Computed values

Formula	Case	Theory	Remark	Fraction of the added charge held by layer 1 from the bottom with the stack doped to 1×10¹³ electrons per cm²	Fraction of the added charge held by layer 2 from the bottom with the stack doped to 1×10¹³ electrons per cm²	Fraction of the added charge held by layer 3 from the bottom with the stack doped to 1×10¹³ electrons per cm²	Fraction of the added charge held by layer 1 from the bottom with the stack doped to 3×10¹³ electrons per cm²	Fraction of the added charge held by layer 2 from the bottom with the stack doped to 3×10¹³ electrons per cm²	Fraction of the added charge held by layer 3 from the bottom with the stack doped to 3×10¹³ electrons per cm²
van der Waals stack of 3 WSe2 monolayers in AbA/BcB/AbA registry	sites lettered from the bottom, anions in capitals, doped by two symmetric gates, carriers at 300 K, atoms held fixed	rev-vdW-DF2 with spin-orbit coupling	not checked against measurements	0.31	0.37	0.31	0.33	0.33	0.33
van der Waals stack of 3 MoS2 monolayers in an AbA–CaC–AbA arrangement	sites lettered from the bottom, anions in capitals, doped by two symmetric gates, carriers at 300 K, atoms held fixed	r2SCAN+rVV10	not checked against measurements	0.27	0.45	0.27	0.36	0.28	0.36
3-monolayer-thick InSe film stacked AbbA/BccB/CaaC from bottom to top	sites lettered from the bottom, anions in capitals, doped by two symmetric gates, carriers at 300 K, atoms held fixed	rev-vdW-DF2	not checked against measurements	0.31	0.36	0.34	0.32	0.34	0.34
van der Waals stack of 3 WS2 monolayers in an AbA–CaC–AbA arrangement	sites lettered from the bottom, anions in capitals, doped by two symmetric gates, carriers at 300 K, atoms held fixed	rev-vdW-DF2	not checked against measurements	0.24	0.52	0.24	0.27	0.45	0.27
van der Waals stack of 3 MoSe2 monolayers in an AbA–CaC–AbA arrangement	sites lettered from the bottom, anions in capitals, doped by two symmetric gates, carriers at 300 K, atoms held fixed	rev-vdW-DF2	not checked against measurements	0.24	0.52	0.24	0.26	0.47	0.26